{"formula": "perovskite BaZrO3 with 1 Zn and 2 Ta both substituting for Zr per 8 formula units", "case": "zero-stress geometry in P4/m, lowest-energy atomic arrangement found, axes chosen so that a_pc ≤ b_pc ≤ c_pc", "xc": "DFT (PBEsol)", "remark": "not checked against measurements", "cell parameter a [Å]": 4.132, "b-axis lattice constant [Å]": 4.149, "unit-cell edge length c [Å]": 4.149, "volume per f.u. [Å^3]": 71.11, "average bond angle at the anions bridging octahedra [degrees]": 175.5}
{"formula": "Si4O5N2 film on the Si(001) substrate", "case": "Si atom (bonded to 3 Si at 2.37 to 2.44 Å; 3.2 Å from the defect's centre; 0.8 Å into the Si from the interface) at an O vacancy with added H (charge -1; 2.1 Å into the amorphous Si4O5N2 from the interface) in a stack", "xc": "r²SCAN ΔSCF on HSE06 geometries", "remark": "atoms' shifts narrowly missed their lab check; one small model of the interface; the frozen core made Si's shifts 12% too large in test molecules", "binding-energy shift of the Si 2p photoemission line from its mean position in the defect-free Si interior [eV]": -1.33}
{"formula": "reaction of the HF2⁻ anion with Zr(OH)3–OZr(OH)3 (model compound for ZrO2) that cleaves the Zr–O linkage in water", "case": "1 further explicit water, 1 mol/L etchant, metal-first pathway (the new group binds the metal first)", "xc": "ωB97M-V/SMD//B3LYP-D4", "remark": "this method missed its lab check; includes the metal's uptake of water; the metal may hold too few waters; with so few waters the separated reactants lie too high, so the etchant seems too reactive; forms with a further bridge, which can be much lower, were left out", "ΔE_elec of I3 relative to the reactant asymptote, bond intact and a new group other than water on the metal [kJ mol⁻¹]": -195.4, "electronic energy of TS4 (Zr–O bond cleavage) relative to the separated reactants [kJ mol⁻¹]": -148.5, "E_elec(PC) rel. to isolated reactants [kJ mol⁻¹]": -150.5}
{"formula": "Mg-substituted rocksalt SrO (1 Mg_Sr per 16-f.u. cell)", "case": "fully relaxed, R3m, pseudocubic setting, a ≤ b ≤ c", "xc": "r²SCAN+rVV10", "remark": "not checked against measurements; includes local shifts around the defects", "mean polar off-centring of strontium along the a axis [Å]": 0.025, "average polar displacement of Sr along b [Å]": 0.025, "average c-axis polar displacement of strontium atoms [Å]": 0.025, "ionic polarization calculated from formal charges [μC cm⁻²]": 6.5}
{"formula": "θ-aluminum oxide", "case": "Hf at the Al position complexed with a vacancy on the O sublattice, charge 0, spin 1/2, on the Al site with 6 O at a mean 1.93 Å and the O site with 3 Al at a mean 1.79 Å, about Cs symmetry, nucleus: O with 3 Al at 1.74 to 1.87 Å, 3.34 Å from the atom with the most spin, mean of 2 alike", "xc": "r²SCAN on HSE06 geometries", "¹⁷O quadrupolar coupling constant C_Q [MHz]": 3.83, "net spin within the atom's Voronoi cell [electrons]": 0.035}
{"formula": "product complex of the vapor-phase ligand redistribution WO(CH3)2F2 + Al(CH3)3 → WO(CH3)3F + Al(CH3)2F", "case": "total electron spin 0", "xc": "r²SCAN-D4//ωB97X-D3(BJ) (ωB97X-V for some structures)", "remark": "not checked against measurements", "H(298 K) − ΣH(free reactants, 298 K) [kJ mol⁻¹]": -169.5}
{"formula": "amorphous In-Zn-O with In:Zn = 1:1", "case": "O atom (bonded to 3 In and 1 Zn; 3.59 Å from the defect) at an O vacancy (charge 0; the missing O was bonded to 3 In and 1 Zn; nearest metals Zn at 1.6 Å, In at 2.0 Å, In at 2.0 Å, In at 2.9 Å and In at 3.1 Å)", "xc": "r2SCAN meta-GGA", "remark": "such values missed their lab check; a learned potential made the glass", "C_Q(¹⁷O) [MHz]": 3.64, "EFG asymmetry parameter η": 0.60}
{"formula": "gaseous AlCl2(hmds)", "case": "name: (bis(trimethylsilyl)amido)dichloroaluminium", "xc": "binary-encounter-Bethe (BEB) theory on Hartree-Fock orbitals with an ωB97M-V threshold", "remark": "not checked against measurements", "total ionization cross section at an incident electron energy of 10 eV [Å²]": 0.136, "total ionization cross section at an incident electron energy of 12 eV [Å²]": 0.491, "total ionization cross section at an incident electron energy of 15 eV [Å²]": 3.03, "total ionization cross section at an incident electron energy of 20 eV [Å²]": 10.9, "total ionization cross section at an incident electron energy of 30 eV [Å²]": 22.0, "total ionization cross section at an incident electron energy of 50 eV [Å²]": 31.0}
{"formula": "2H-MoTe2 (P63/mmc) with a substitutional Nb_Mo density of 5.4×10²⁰ cm⁻³ (4.17% of the Mo sublattice)", "case": "neutral dopants periodically arranged in the layered bulk, cell fixed to the undoped r2SCAN+rVV10 one, spin-orbit interaction omitted", "xc": "LAK on r²SCAN+rVV10 geometries", "remark": "not checked against measurements", "energy of the K conduction-band valley above the conduction-band minimum (undoped host) [eV]": 0.172, "variation with doping of E_c,K − E_CBM [eV]": 0.015, "E_VBM − E_v(K) in the undoped host [eV]": 0.025, "Δ depth of the K valence valley below the valence band edge, doped vs. undoped [eV]": -0.017}
{"formula": "amorphous Ga2O3", "case": "O atom (bonded to 3 Ga; 2.65 Å from the defect) at an O vacancy holding one H (charge +1; as H on metal; the missing O was bonded to 3 Ga; nearest metals Ga at 1.9 Å, Ga at 2.0 Å, Ga at 2.4 Å, Ga at 2.8 Å and Ga at 3.6 Å)", "xc": "HSE06 on r²SCAN geometries", "remark": "such values missed their lab check; a learned potential made the glass", "C_Q(¹⁷O) [MHz]": 6.21}
{"formula": "gaseous AsMe2(NEt2)", "case": "name: (diethylamino)dimethylarsine", "xc": "binary-encounter-Bethe (BEB) theory on G0W0 levels//ωB97X-D3(BJ)", "remark": "not checked against measurements", "total ionization cross section at an incident electron energy of 10 eV [Å²]": 0.592, "total ionization cross section at an incident electron energy of 12 eV [Å²]": 1.52, "total ionization cross section at an incident electron energy of 15 eV [Å²]": 4.09, "total ionization cross section at an incident electron energy of 20 eV [Å²]": 9.89, "total ionization cross section at an incident electron energy of 30 eV [Å²]": 18.1, "total ionization cross section at an incident electron energy of 50 eV [Å²]": 24.3}
{"formula": "surface reaction SiHCl3_ad → SiCl3_ad + H_ad on Si-terminated MoSi2(112) (tetragonal phase) in the presence of 8.1 coadsorbed Cl per nm²", "case": "periodic surface cell of 1.24 square nanometres", "xc": "RPBE//rev-vdW-DF2", "remark": "the surface itself rearranges; the layer has a lower arrangement that the search missed; the layer rearranges into a higher form than its reference, and a lower one may exist; may include a further rebuilding of the surface; the reactant is unbound in this method, so this means little", "forward activation barrier from the adsorbed reactant [eV]": 3.35}
{"formula": "amorphous In-Ga-O with In:Ga = 1:5", "case": "H atom (neighbours Ga at 1.67 Å (which has 3 O), Ga at 1.75 Å (3 O); nearest O at 2.66 and 2.69 Å) at an O vacancy holding one H (charge +1; as H on metal; the missing O was bonded to 3 Ga; nearest metals Ga at 1.9 Å, Ga at 2.2 Å, Ga at 2.5 Å, Ga at 3.4 Å and Ga at 3.4 Å)", "xc": "r2SCAN meta-GGA", "remark": "such values missed their lab check, which had only other elements; a learned potential made the glass; includes a lasting rearrangement of the glass", "²H C_Q [MHz]": 0.083, "EFG asymmetry parameter η": 0.19}
{"formula": "(101) surface of α-cristobalite SiO2 with a single-silanol density of 4.9 nm⁻²", "case": "etch step (*O)3Zr(OH) + HCl(g) → (*O)3ZrCl + H2O(g) (HCl replacing OH; Zr in place of the reacting Si atom), lateral cell size: 1.63 nm²", "xc": "HSE06-D3(BJ)//r²SCAN+rVV10 with a ωB97M-V cluster correction", "remark": "not checked against measurements", "reactant adsorption energy (negative if bound) [eV]": -0.53}
{"formula": "amorphous Ta2O5 with 4.7 OH per nm²", "case": "Ta atom (in Cl4Ta; bonded to 4 Cl, and to O of the surface) of the adsorbed product of the step O-H* + TaCl5 → O-TaCl4* + HCl, coverage 0.79 per nm²", "xc": "PBEsol ΔSCF on r²SCAN+rVV10 geometries", "remark": "its lab check passed, but had no case like this; one small patch, and a learned potential made the glass; the surface is metastable, as it has a lower form; its calibration, in a metal, may not carry over; the product may have lower forms; less sure for a transition metal in a compound", "E_B(Ta 4f7/2) (adsorbate-free surface E_vac = 0, calibrated to one experimental line) [eV]": 30.78}
{"formula": "monoclinic hafnia", "case": "W at the Hf position complexed with a vacancy on the O sublattice, charge -1, spin 3/2, on the O site with 3 Hf at a mean 2.08 Å, about C1 symmetry, nucleus: O with 1 W at 2.13 Å and 3 Hf at 2.13 to 2.21 Å, 2.13 Å from the atom with the most spin", "xc": "HSE06 hybrid DFT", "local p-channel spin population (PAW-sphere projection) [electrons]": 0.042}
{"formula": "CH3CH(CH3)OH* → CH3CH(CH3)O* + H* on Rh(111) precovered with 9.9 F/nm²", "case": "periodic surface cell of 1.01 square nanometres", "xc": "r²SCAN+rVV10//rev-vdW-DF2", "remark": "the same calculation in rev-vdW-DF2 missed its lab check on clean surfaces' barriers; the slab's lower magnetic state isn't used", "forward activation barrier from the adsorbed reactant [eV]": 1.90, "transition-state energy relative to that on the clean surface, both referenced to the gas phase [eV]": 0.22}
{"formula": "Zr diffusion along the [1-100] symmetric tilt boundary with a (11-21) boundary plane in hcp Ru", "xc": "DFT (PBEsol)", "remark": "the same calculation in r2SCAN missed its lab check", "segregation energy from the energetically most favorable site in bulk ruthenium (negative if exothermic) [eV]": -0.56}
{"formula": "a free-standing (111) film of 6 cation layers cut from polar orthorhombic (Pca21) HfO2", "case": "polar axis c, with 1 × (OH⁻ added on the positive face and H⁺ added on the negative face), doped with 1 Al for Hf and 1 interstitial H per 45 Å² cell, dopants in the outermost cation layer at the polarization's positive face", "xc": "r²SCAN+rVV10", "remark": "not checked against measurements", "mean Δ bond vector, doped vs undoped, cation layer 1 from the positive end of the polarization [Å]": 0.38, "mean Δ bond vector, doped vs undoped, cation layer 2 from the positive end of the polarization [Å]": 0.08, "mean Δ bond vector, doped vs undoped, cation layer 3 from the positive end of the polarization [Å]": 0.02, "mean Δ bond vector, doped vs undoped, cation layer 4 from the positive end of the polarization [Å]": 0.01, "mean Δ bond vector, doped vs undoped, cation layer 5 from the positive end of the polarization [Å]": 0.00, "mean Δ bond vector, doped vs undoped, cation layer 6 from the positive end of the polarization [Å]": 0.00}
{"formula": "the reaction SiH2I2* → SiHI2* + H* on Si-terminated TaSi2(10-12) precovered with 7.9 CH3 per nm²", "case": "1.53 nm² cell", "xc": "optB88-vdW//rev-vdW-DF2", "remark": "the same calculation in rev-vdW-DF2 missed its lab check on clean surfaces' barriers; the layer has a lower arrangement that the search missed; the surface itself rearranges; the saddle is mainly another motion than the bond's breaking; it binds differently on the clean surface; the clean surface's value is doubtful", "transition-state energy relative to that on the clean surface, both referenced to the gas phase [eV]": 1.15}
{"formula": "amorphous 4:1:1 indium-gallium-zinc oxide", "case": "O atom (bonded to 3 In and 1 Zn; 2.79 Å from the defect) at an O vacancy holding one H (charge -1; as H on metal; the missing O was bonded to 3 In; nearest metals In at 1.4 Å, In at 2.2 Å, In at 2.6 Å, In at 3.6 Å and Ga at 3.8 Å)", "xc": "HSE06 on r²SCAN geometries", "remark": "such values missed their lab check; a learned potential made the glass; metals trap two of the electrons, and in HSE06 such forms are almost never as stable as charge +1; includes a lasting rearrangement of the glass; the sign means little, as η is near 1", "C_Q(¹⁷O) [MHz]": 2.98}
{"formula": "4H-silicon carbide", "case": "Au at the Si position, 4H polytype, charge -2, spin 1/2, on the hexagonal site of Si, about Cs symmetry, nucleus: Au with 4 C at 2.14 to 2.17 Å, part of the defect and with the most spin", "xc": "HSE06 hybrid DFT", "remark": "transition-metal guests' couplings missed their lab check; the orbital term is left out, and may be large", "A_iso(¹⁹⁷Au) [MHz]": -65.1, "b(¹⁹⁷Au) (A_∥ = A_iso + 2b) [MHz]": 20.7}
{"formula": "orthorhombic Sb2Se3", "sg": "Pnma", "case": "Ba on Sb's site, on the 4c site with 6 Se neighbours at a mean 2.95 Å", "xc": "r²SCAN+rVV10 with HSE06 band edges", "remark": "this method missed its lab check", "transition level (-1/+1) above E_v [eV]": 0.28, "transition level (-1/+1) below E_c [eV]": 1.14}
{"formula": "gas-phase dissociative ionization e⁻ + Ir(CO)(PMe3) → Ir(PMe3)⁺ + CO + 2 e⁻", "xc": "CCSD(T)//ωB97X-D3(BJ)", "remark": "not checked against measurements", "thermodynamic threshold energy at 0 K [eV]": 9.03}
{"formula": "wurtzite AlN", "sg": "P63mc", "case": "W on Al's site, net spin 2 μB at charge +1 and 3 μB at charge 0", "xc": "r2SCAN meta-GGA", "remark": "the spin is unsure; the carrier changes its orbital on the way; such barriers missed their lab check, and real ones can be far lower", "nonradiative electron capture barrier in the Marcus approximation, charge state +1 before capture [eV]": 0.04, "nonradiative hole capture barrier in the Marcus approximation, charge state 0 before capture [eV]": 1.65}
{"formula": "cobalt monosilicide", "sg": "P213, No. 198", "case": "unsupported 0.62-nm-thick nanosheet with (110) faces, made, 12-layer slab, both surfaces Si-terminated, cut 0.58 Å above the underlying Co/Si layer, 3.7 O atoms/nm² ordered on the upper surface only, T = 300 K, transport along [1-10]", "xc": "r2SCAN meta-GGA", "remark": "not checked against measurements; magnetic here, unlike the bulk, perhaps spuriously; functionals differ widely on its moments", "ballistic-limit G/W [G₀/nm]": 1.00, "ballistic conductance per unit cross-sectional area [×10¹⁵ S/m²]": 0.125, "ballistic G/A as a fraction of the bulk value": 1.90, "fraction of bulk conductivity at the same constant scattering time": 3.26, "majority-spin fraction of the ballistic conductance [%]": 100, "ballistic conductance normalized to the clean-film value in the same crystallographic direction": 0.774}
{"formula": "tetragonal BTO", "sg": "P4mm, No. 99", "case": "Ag interstitial", "xc": "DD-RSH-CAM", "remark": "the perfect host is probably unstable at 0 K; a further charge may be stable; a lower state may be missing; this method missed its lab check", "highest stable charge q [e]": 3, "lower limit of the stable charge states [e]": 0.00}
{"formula": "BaTiO3–BaSnO3 perovskite superlattice with (001) orientation", "case": "1 and 1 cation planes in turn, stress-free, space group Amm2, pseudocubic axes a ≤ b", "xc": "DFT-LDA", "remark": "the same calculation in r2SCAN+rVV10 missed its lab check", "frequency of the a-polarised soft phonon [cm-1]": 131, "soft-mode frequency (E ∥ b) [cm-1]": 131, "soft-mode frequency (E ∥ c) [cm-1]": 146, "ratio of the soft-mode dielectric strength to the ionic permittivity along a": 0.11, "soft-mode fraction of the ionic dielectric constant along b": 0.11, "soft-mode share of the c-axis lattice permittivity": 0.24}
{"formula": "SiH3CH3/CH3-covered δ-Ni2Si(100) (b < a < c, Ni-terminated, 7.6 CH3/nm²)", "case": "periodic surface cell of 1.05 square nanometres", "xc": "optB88-vdW//rev-vdW-DF2", "remark": "the same calculation in rev-vdW-DF2 missed its lab check on clean surfaces", "ΔE_ads (negative for stable adsorption) [eV]": -0.33}
{"formula": "CoSn", "sg": "P6/mmm, No. 191", "case": "CoSn-type, (0001)[-12-10] shear, other stress components relaxed", "xc": "r2SCAN meta-GGA", "remark": "run without spin, though a magnetic state lies lower at the highest stress", "lowest Christoffel eigenvalue ρv² over all propagation directions at 21% shear strain [GPa]": 17.0}
{"formula": "In_As near the HfO2/InAs(001) interface with In termination of the InAs", "case": "1.1 Å into the InAs from interface 2, the lower cation-terminated (001) face of InAs against HfO2, at a site bonded to 4 In", "xc": "HSE06 hybrid DFT", "remark": "one site in one model; a metastable level; includes a wider rearrangement of the stack; its depth differs with its charge; this method missed its lab check; includes rebonding", "ε_vert(+1→0) − E_VBM(InAs) [eV]": 0.69, "Franck-Condon relaxation energy in charge state 0 after the vertical transition from +1 [eV]": 0.49, "ε_vert(0→+1) − E_VBM(InAs) [eV]": -0.20, "Franck-Condon relaxation energy in charge state +1 after the vertical transition from 0 [eV]": 0.40, "ΔQ between the relaxed geometries of charge states +1 and 0 [amu^½ Å]": 43.4}
{"formula": "amorphous In-Ga oxide (In:Ga = 1:1)", "case": "Ga atom (bonded to 4 O; to 5 O without the defect; 2.39 Å from the defect) at an O vacancy holding one H (charge +1; as H on metal; the missing O was bonded to 2 In and 2 Ga; nearest metals Ga at 2.1 Å, In at 2.2 Å, Ga at 2.4 Å, In at 2.9 Å and In at 3.4 Å)", "xc": "r2SCAN meta-GGA", "remark": "such values missed their lab check; a learned potential made the glass; the structure isn't a minimum in HSE06", "C_Q(⁷¹Ga) [MHz]": 13.4, "EFG asymmetry parameter η": 0.84}